Calculated properties

Task: estimate the LAK on r2SCAN geometries result for an O atom (bonded to 3 In and 1 Ga; 3.27 Å from the defect) at an O vacancy (charge 0; the missing O was bonded to 1 In and 2 Ga; nearest metals In at 1.7 Å, Ga at 1.8 Å, Ga at 2.5 Å, Ga at 3.3 Å and In at 3.4 Å) in amorphous In-Ga oxide (In:Ga = 2:1) (remark: such values missed their lab check; a learned potential made the glass; includes a lasting rearrangement of the glass).
Answer: ¹⁷O C_Q -2.43 MHz

Q: What does r2SCAN meta-GGA give for an O atom (bonded to 2 Ga and 1 Zn at 1.83 to 1.98 Å) in amorphous In-Ga-Zn oxide (In:Ga:Zn = 2:3:1) (defect-free, quenched sample 2) (remark: such values missed their lab check; a learned potential made the glass)?
A: The ¹⁷O C_Q is 5.16 MHz and the quadrupolar asymmetry parameter ηQ is 0.52.

Task: estimate the HSE06 on r2SCAN geometries result for an O atom (bonded to 2 Ga and 1 Zn; 2.58 Å from the defect) at an O vacancy (charge +2; the missing O was bonded to 2 In, 1 Ga and 1 Zn; nearest metals In at 2.3 Å, Zn at 2.5 Å, In at 3.0 Å, Ga at 3.3 Å and Ga at 3.4 Å) in a-InGaZnO4 model prepared by cooling at 270 K/ps (remark: such values missed their lab check; a learned potential made the glass; includes a lasting rearrangement of the glass).
Answer: ¹⁷O C_Q 5.52 MHz

Task: estimate the LAK on r2SCAN geometries result for an O atom (bonded to 1 Ga and 3 Zn; to 1 Ga and 2 Zn without the defect; 3.21 Å from the defect) at interstitial H (charge -1; as a hydroxyl; nearest metals Ga at 2.3 Å, Zn at 2.3 Å, Zn at 2.4 Å, Zn at 2.6 Å and Zn at 2.7 Å) in Ga-Zn-O in the amorphous phase (Ga:Zn at. ratio 1:2) (remark: such values missed their lab check; a learned potential made the glass; metals trap two of the electrons, and in HSE06 such forms are almost never as stable as charge +1; includes a lasting rearrangement of the glass).
Answer: ¹⁷O C_Q -2.96 MHz

Task: estimate the LAK on r2SCAN geometries result for an O atom (bonded to 4 Zn; 3.26 Å from the defect) (the higher in coupling of 2 such) at an O vacancy holding one H (charge -1; as H on metal; the missing O was bonded to 1 In and 3 Zn; nearest metals Zn at 1.5 Å, Zn at 2.0 Å, Zn at 2.1 Å, In at 2.1 Å and In at 3.5 Å) in In-Zn-O in the amorphous phase (In:Zn at. ratio 1:3) (remark: such values missed their lab check; a learned potential made the glass; it may ionize in a larger cell; metals trap two of the electrons, and in HSE06 such forms are almost never as stable as charge +1).
Answer: ¹⁷O C_Q 1.68 MHz

Task: estimate the HSE06 on r2SCAN geometries result for an O atom (bonded to 4 Zn; 3.04 Å from the defect) at interstitial H (charge +1; as a hydroxyl; nearest metals Zn at 2.3 Å, Zn at 2.4 Å, Zn at 2.5 Å, Zn at 2.7 Å and Zn at 2.7 Å) in Ga-Zn-O in the amorphous phase (Ga:Zn at. ratio 1:5) (remark: such values missed their lab check; a learned potential made the glass; includes a lasting rearrangement of the glass; the sign means little, as η is near 1).
Answer: ¹⁷O C_Q -2.33 MHz

Task: estimate the HSE06 on r2SCAN geometries result for an O atom (bonded to 3 In at 2.05 to 2.26 Å) in In-Zn-O in the amorphous phase (In:Zn at. ratio 2:1) (defect-free, quenched sample 2) (remark: such values missed their lab check; a learned potential made the glass).
Answer: ¹⁷O C_Q 5.02 MHz

Task: estimate the LAK on r2SCAN geometries result for an O atom (bonded to 4 In at 2.10 to 2.45 Å) in amorphous multicomponent oxide with In, Ga and Zn cations in a mole ratio of 10:1:1 (defect-free, quenched sample 4) (remark: such values missed their lab check; a learned potential made the glass).
Answer: ¹⁷O C_Q 2.31 MHz

Task: estimate the HSE06 on r2SCAN geometries result for an O atom (bonded to 3 In; 2.90 Å from the defect) at an O vacancy (charge +2; the missing O was bonded to 4 In; nearest metals In at 2.3 Å, In at 2.5 Å, In at 2.6 Å, In at 2.7 Å and Zn at 3.2 Å) in In-Zn-O in the amorphous phase (In:Zn at. ratio 5:1) (remark: such values missed their lab check; a learned potential made the glass).
Answer: ¹⁷O C_Q 6.76 MHz

Task: estimate the HSE06 on r2SCAN geometries result for an O atom (bonded to 4 In; 3.30 Å from the defect) at an O vacancy holding two H (charge +2; as one H on metal and a hydroxyl; the missing O was bonded to 2 In and 2 Ga; nearest metals Ga at 2.0 Å, In at 2.2 Å, Ga at 2.2 Å, In at 2.7 Å and Ga at 3.4 Å) in In-Ga-O in the amorphous phase (In:Ga at. ratio 3:1) (remark: such values missed their lab check; a learned potential made the glass).
Answer: ¹⁷O C_Q 1.93 MHz

Task: estimate the HSE06 on r2SCAN geometries result for an O atom (bonded to 2 In and 1 Ga; 2.68 Å from the defect) at an O vacancy holding one H (charge +1; as H on metal; the missing O was bonded to 1 In and 3 Ga; nearest metals Ga at 1.8 Å, In at 2.0 Å, Ga at 2.5 Å, Ga at 2.7 Å and Ga at 3.0 Å) in In-Ga-O in the amorphous phase (In:Ga at. ratio 1:1) (remark: such values missed their lab check; a learned potential made the glass).
Answer: ¹⁷O C_Q 5.97 MHz

Q: What does HSE06 on r2SCAN geometries give for an O atom (bonded to 2 In and 2 Zn; to 3 In and 1 Zn without the defect; 2.25 Å from the defect) at an O vacancy holding two H (charge 0; as two H on metals; the missing O was bonded to 2 In and 1 Zn; nearest metals Zn at 1.9 Å, In at 2.0 Å, In at 2.1 Å, In at 3.1 Å and In at 3.4 Å) in In-Zn-O in the amorphous phase (In:Zn at. ratio 1:1) (remark: such values missed their lab check; a learned potential made the glass; includes a lasting rearrangement of the glass)?
A: The ¹⁷O C_Q is 2.94 MHz.